Calculated properties

| formula | system | theory | remark | quadrupole interaction constant C_Q of the ⁷¹Ga nucleus [MHz] | EFG asymmetry parameter η |
|---|---|---|---|---|---|
| amorphous InGaZnO4 | Ga atom (bonded to 5 O; 2.67 Å from the defect) at interstitial H (charge -1; as H on metal; nearest metals In at 2.1 Å, In at 2.1 Å, Zn at 2.7 Å, Ga at 2.7 Å and In at 2.7 Å) | r2SCAN | such values missed their lab check; a learned potential made the glass; usually not the lowest form at this charge | 21.3 | 0.13 |